Simulation summary

A sheet of WMoO6 (+0.8% biaxial strain in its plane) was studied in LDA (remark: doubtful), where its EA equals 6.89 eV.
Within GGA-PBEsol, Mn2FeCo4Ni5 (space group Pmm2) ((001) plane strained biaxially by +3%, remaining dimensions unchanged) is found to have a total magnetic moment per atom of 1.38 μB/atom.
Within GGA-PBEsol, Al2Ga2NAs3 (space group P3m1) is found to have a theoretical E_gap of 0.00 eV.
TiZnAl (space group P6_3/mmc) (under uniaxial strain of +2% in the [1-100] direction, other dimensions fixed) was studied in r²SCAN, where its theoretical E_gap equals 0.00 eV.